Simulation summary

amorphous InGaZnO<sub>4</sub> with a low mass density of 5.24 g cm⁻³, H atom (neighbours Zn at 1.75 Å (which has 2 O), In at 1.90 Å (3 O); nearest O at 2.53 and 2.93 Å) at an O vacancy holding one H (charge 0; as H on metal; the missing O was bonded to 2 In, 1 Ga and 1 Zn; nearest metals Zn at 1.7 Å, Ga at 1.9 Å, In at 2.3 Å, In at 2.6 Å and In at 3.9 Å)
functional: r2SCAN meta-GGA
remark: a learned potential made the glass; this form is never the stable one in HSE06
local s spin magnetization inside the PAW sphere: 0.032 electrons

cubic BAs [F-43m], platinum interstitial (Pt<sub>i</sub>)
functional: DD-RSH-CAM
Pt–B nearest-neighbour bond length for charge +1: 2.01 Å
Pt–B nearest-neighbour bond length for charge 0: 2.05 Å

aqueous-phase Si–N bond scission by F⁻/NH<sub>4</sub>⁺ in the SiN_x model cluster Si(OH)<sub>2</sub>F-NHSiH<sub>3</sub>, 3 further explicit waters, etchant at 1 mol/L, its parts already together, associative path
functional: LC-ωPBE-D3(BJ)/SMD//B3LYP-D4
remark: this method missed its lab check
free energy of the pre-reaction complex with respect to the isolated reactants at 25 °C: 12.3 kJ mol⁻¹
G<sub>rel</sub> of the 1st TS (forming Si–F bond, 25 °C, zero at separated reactants): 29.2 kJ mol⁻¹
G(first intermediate, adduct) − G(separated reactants) at 25 °C: 5.2 kJ mol⁻¹
relative free energy of the second transition structure (H transfer) at 25 °C, with the sum of the isolated reactants set to zero: 28.3 kJ mol⁻¹
G(INT2, adduct) − G(separated reactants) at 25 °C: 17.5 kJ mol⁻¹
ΔG(isolated reactants → TS3) at 25 °C with Si-N bond breaking and H transfer in TS3: 22.0 kJ mol⁻¹

regular Si-Si bond with added H and Cl near the interface of Si4O5N2 on Si(001), 1.0 Å into the Si from interface 1
functional: TASK
remark: one site in one model; shallow levels aren't counted; the defect moves or rebonds away from this site
charge state stable for all Fermi levels in the Si band gap: 0.00 e

monoclinic HfO<sub>2</sub>, sulfur substituting for oxygen neighboring calcium substituting for hafnium (SO–CaHf), charge 0, on the O site with 3 Hf at 2.04 to 2.14 Å, atom: Ca with 6 O at 2.15 to 2.38 Å and 1 S at 2.67 Å, part of the defect
functional: r2SCAN meta-GGA
QTAIM atomic charge of Ca in the ground state: 1.54 e

amorphous In-Ga-Zn oxide (In:Ga:Zn = 10:1:1), O atom (bonded to 2 In and 1 Ga; to 3 In and 1 Ga without the defect; 3.22 Å from the defect) at an O vacancy holding one H (charge +1; as H on metal; the missing O was bonded to 2 Ga and 1 Zn; nearest metals Ga at 1.8 Å, Zn at 1.9 Å, Ga at 2.8 Å, Ga at 3.2 Å and In at 3.5 Å)
functional: r2SCAN meta-GGA
remark: not checked against measurements; a learned potential made the glass; without the cell's charged background, about 0.2 eV higher per unit of positive charge; with the core hole its sign may differ
O 1s XPS binding energy shift (initial-state approximation) referenced to the mean of all O sites in the defect-free film: -0.46 eV
initial-state O 1s core-level binding energy shift relative to the same atom in the defect-free structure: -0.27 eV

4H-SiC, hydrogen interstitial neighboring nitrogen substituting for carbon (H<sub>i</sub>–N<sub>C</sub>), on the quasi-cubic site of C, net spin 1 μB at charge +1 and 0 μB at charge 0
functional: r2SCAN meta-GGA
remark: one charge is never the lowest (negative U); from an extrapolated curve; such values missed their lab check
Franck–Condon relaxation energy in charge state +1 after a vertical transition from charge state 0: 0.59 eV
S<sub>HR</sub> in charge state +1, from the geometry of charge state 0: 9.6

single Ag interstitial in silicon-rich amorphous SiN:H with 13% H content, Fermi level at mid-gap
functional: r2SCAN meta-GGA
remark: not checked against measurements; the glass is a bond-switching model; no lower charge was tried
equilibrium charge state: -1 e

reaction Mo(cyclo[CCHCHCHCH])* → Mo* + cyclo[CCHCHCHCH]* on Si-terminated hexagonal MoSi2(10-11)
functional: optB88-vdW//rev-vdW-DF2
remark: the same calculation in rev-vdW-DF2 missed its lab check; DFT didn't follow the whole path
activation barrier relative to the adsorbed reactant: 2.04 eV

elementary step RhCl(CO)<sub>2</sub>* → Rh(CO)<sub>2</sub>* + Cl* on the I-precovered (7.6 per nm²) Si-terminated RhSi(011) surface of MnP type, axes b < a < c, 1.58 nm² cell
functional: harmonic transition-state theory on rev-vdW-DF2
remark: this method missed its lab check on clean surfaces' barriers; the saddle is mainly another motion than the bond's breaking; may be too fast, as any rise to the separated fragments isn't counted
200 °C forward rate constant, log10(k/s⁻¹): 0.4
300 °C forward rate constant, log10(k/s⁻¹): 2.3
400 °C forward rate constant, log10(k/s⁻¹): 3.7

the transition state of the gas-phase protolysis NbI5 + CH3CH(CH3)OH → Nb(CH3CH(CH3)O)I4 + HI, singlet path
functional: ωB97X-D3(BJ)
length of the breaking Nb–I bond: 3.06 Å
Mayer bond order (MBO) of the Nb–I bond being broken: 0.60
length of the breaking H–O bond: 1.41 Å
Mayer bond order (MBO) of the H–O bond being broken: 0.19
Nb-O distance (forming bond): 1.95 Å
Mayer bond order of the forming Nb-O bond: 0.79

Si<sub>2</sub>N<sub>2</sub>O [Cmc2<sub>1</sub>], phosphorus substituting for silicon neighboring fluorine substituting for oxygen (PSi–FO), charge -1, spin 1/2, about C1 symmetry, nucleus: Si with 1 O at 1.63 Å and 3 N at 1.71 to 1.75 Å, 3.09 Å from the atom with the most spin
functional: PBEsol on HSE06 geometries
remark: this charge is never the stable one; the isotropic part lacks core polarization
isotropic hyperfine constant a(²⁹Si): -92.9 MHz
anisotropic ²⁹Si hyperfine constant b (A∥ = a + 2b): -3.64 MHz

Co replacing Si at the (101) twin boundary of C54-type TiSi<sub>2</sub>, 1.24 solute atoms per nm², with a the shortest axis and c the longest
functional: LDA + Landauer transport
remark: the same calculation in r2SCAN missed its lab check on pure metals' clean boundaries; what a magnetic solute adds depends strongly on the functional; the functionals differ on the solute's moment; may not be converged; its magnetic state is unsure
change in specific resistance relative to the clean grain boundary: 0.114 fΩ m²
specific resistance: 1.09 fΩ m²
mean electron reflectance: 41.2 %
Landauer conductance per unit cross-sectional area: 0.3774 ×10¹⁵ S/m²

rutile GeO<sub>2</sub> [P4<sub>2</sub>/mnm], copper interstitial (Cu<sub>i</sub>), in the lowest form on its migration path
functional: HSE06 hybrid DFT
remark: a rival form or path lies close; not checked against measurements
minimum eigenvalue of the elastic dipole tensor P(q = +1), electron chemical potential at the VBM (positive for a defect that expands the host): 11.9 eV
intermediate principal value of the elastic dipole tensor (positive = expansive) for charge state +1, Fermi level at the VBM: 21.0 eV
P<sub>max</sub>(q = +1, E<sub>F</sub> = E<sub>VBM</sub>), largest eigenvalue of the elastic dipole tensor (positive = expansion): 21.0 eV

amorphous In-Ga-Zn oxide (In:Ga:Zn = 3:2:1), Ga atom (with a share of the trapped electrons; neighbours O at 1.92, 1.95 and 2.04 Å; nearest metal In at 2.70 Å; 4.02 Å from the defect) at interstitial H (charge -1; as a hydroxyl; nearest metals Ga at 2.3 Å, In at 2.3 Å, In at 2.6 Å, In at 2.9 Å and Ga at 2.9 Å)
functional: r²SCAN ΔSCF
remark: not checked against measurements; a learned potential made the glass; it may ionize in a larger cell; metals trap two of the electrons, and in HSE06 such forms are almost never as stable as charge +1; without the cell's charged background, about 0.2 eV higher per unit of positive charge
XPS chemical shift ΔE<sub>b</sub> of the Ga 2p level relative to its mean in the defect-free film: -0.76 eV

excess Mg atom in non-crystalline SnO<sub>2</sub>, charge +2, mean over cells
functional: r2SCAN meta-GGA
remark: a learned potential made the glass
Bader charge on the magnesium (Mg) atom before migration: 1.76 e
total spin magnetic moment at the initial NEB endpoint: 0.0 μ_B
d<sub>NN</sub>(Mg) in the initial state of migration: 1.95 Å
strain energy of the amorphous host at the initial state of the hop: 2.10 eV